{"formula": "perovskite CaTiO3", "sg": "Pnma", "case": "(001) surface, 5.3 Å film", "xc": "PBEsol", "ionization energy [eV]": 6.06}
{"formula": "alpha-ZrNCl", "sg": "Pmmn", "case": "ultrathin sheet, 1 layer", "xc": "HSE06+D3(BJ)", "ionization energy [eV]": 7.19}